HSE predicts that N on Si's site next to Zn on Si's site in diamond cubic Si (Fd-3m) (charge 0, spin 1/2, about Cs symmetry, nucleus: Si with 3 Si at 2.33 to 2.36 Å and 1 Zn at 2.39 Å, 3.87 Å from the atom with the most spin) (remark: rough, as it's sensitive to the k-mesh; the isotropic part lacks core polarization) has a ²⁹Si a_iso of 12.8 MHz and a ²⁹Si anisotropic HFCC A_aniso (A∥ = A_iso + 2A_aniso) of -1.16 MHz.

DD-PBE0 on HSE06 geometries predicts that the arsenic-nitrogen pair (As_Si–N_C) in 4H-SiC (P6₃mc, no. 186) (4H polytype, charge +1, spin 1/2, on the hexagonal site of C and the quasi-cubic site of Si, about Cs symmetry, nucleus: Si with 4 C at 1.88 Å, 3.03 Å from the atom with the most spin) (remark: the isotropic part lacks core polarization) has a ²⁹Si a_iso of -18.0 MHz and a ²⁹Si anisotropic HFCC A_aniso (A∥ = A_iso + 2A_aniso) of -1.84 MHz.